1. HfO2(001) (monoclinic, hydroxylated, bridging OH at 7.6 nm⁻²), Zr atom (in C8H26N4Zr; bonded to 4 N, and to 2 O of the surface) of reacted Zr(NMe2)4 (turned into C8H26N4Zr (with H2 from the slab, on O)), adsorbed at an areal density of 0.95/nm²: r²SCAN on r²SCAN+rVV10 geometries (remark: other products may be lower) initial-state Bader charge of Zr (no core hole) 2.48 e, net Bader charge of the core-ionized zirconium atom, core-hole charge included 2.42 e, change in adsorbate Bader electron population from the ground state to the core-hole state (overestimates electron transfer) 0.29